{"compound": "Cu2NiW", "space_group": "P4/nmm, #129", "method": "DFT (r2SCAN)", "volume [Å³ per atom]": 12.3}
{"compound": "La2Pd2S5", "space_group": "P4_2/m, #84", "method": "r²SCAN+rVV10", "density [g/cm³]": 5.43, "energy above competing phases [meV/atom]": 19, "cohesive energy [eV/atom]": 5.24}
{"compound": "Ti3Ru3OsSb2", "space_group": "R3m", "method": "DFT (r2SCAN)", "shear modulus [GPa]": 101, "Young's modulus [GPa]": 260}
{"compound": "CoFe2Mn2", "space_group": "R-3m, #166", "method": "DFT (r2SCAN)", "volume [Å³ per atom]": 12.7}
{"compound": "MnCu2", "space_group": "P4/nmm", "method": "DFT (r2SCAN)", "formation energy [eV per atom]": -0.01}
{"compound": "IrPtS5Zr", "space_group": "P2/m, #10", "method": "r²SCAN+rVV10", "energy above competing phases [meV/atom]": 56, "cohesive energy [eV/atom]": 5.33, "states at Fermi level [per eV per atom]": 0.08}
{"compound": "ordered Cd0.2Zn0.8O", "space_group": "Pca2_1, #29", "method": "DFT (r2SCAN)", "net magnetic moment [μB per atom]": 0.00}
{"compound": "Ag2ScCl7", "space_group": "P-1", "method": "a learned potential, harmonic, on a structure that the potential relaxed and DFT didn't", "lowest optical phonon at Γ (negative if imaginary) by a learned potential [cm⁻¹]": 10, "highest phonon at Γ without the LO shift by a learned potential [cm⁻¹]": 408, "lowest phonon among the waves that double the cell (negative if imaginary) by a learned potential [cm⁻¹]": 4, "most imaginary phonon (negative, or 0 if there is none) by a learned potential [cm⁻¹]": 0, "top of the phonon spectrum by a learned potential [cm⁻¹]": 410, "mean phonon frequency by a learned potential [cm⁻¹]": 170}